{"formula": "quartz-type germanium oxide", "case": "P substituting for O (P_O), with the pure elements as reservoirs", "xc": "hybrid DFT (HSE06)", "remark": "not checked against measurements", "defect formation energy at mid-gap [eV]": 4.48, "stable charge state q at midgap E_F [e]": 1, "defect formation energy at the valence band maximum (q = +4) [eV]": -5.01, "defect formation energy at the valence band maximum (q = +3) [eV]": -3.53, "defect formation energy at the valence band maximum (q = +1) [eV]": 1.55, "defect formation energy at the valence band maximum (q = 0) [eV]": 4.89}
{"formula": "isolated neutral B–Al atom pair", "case": "lowest electronic state found, spin-unrestricted", "xc": "scalar-relativistic CCSD(T)", "remark": "unlike r2SCAN's", "number of spin-up minus spin-down electrons with the atoms 0.7 Å apart": 0.00, "number of spin-up minus spin-down electrons with the atoms 0.8 Å apart": 0.00, "number of spin-up minus spin-down electrons with the atoms 0.9 Å apart": 0.00}
{"formula": "an isolated pair of neutral Mn and Se atoms", "case": "lowest electronic state found, head-on collision, by centre-of-mass energy", "xc": "scalar-relativistic r²SCAN", "remark": "not checked against measurements", "apsis of the collision at 1 eV [Å]": 1.685, "apsis of the collision at 3 eV [Å]": 1.619, "apsis of the collision at 10 eV [Å]": 1.472, "apsis of the collision at 30 eV [Å]": 1.270, "apsis of the collision at 100 eV [Å]": 1.013, "apsis of the collision at 300 eV [Å]": 0.787}
{"formula": "dissociation of adsorbed CH₃C(CH₂)NH₂ into adsorbed CH₂C(CH₂)NH₂ and H on Mo/N-terminated β-Mo₂N(001)", "xc": "harmonic transition-state theory on optB88-vdW//rev-vdW-DF2", "remark": "the same calculation in rev-vdW-DF2 missed its lab check on barriers", "log10(k_1/s⁻¹), forward step, T = 200 °C": 8.5, "log10(k_1/s⁻¹), forward step, T = 300 °C": 9.2, "log10(k_1/s⁻¹), forward step, T = 400 °C": 9.8, "log10 of the reaction probability per gas-surface collision at 300 °C": 0.0}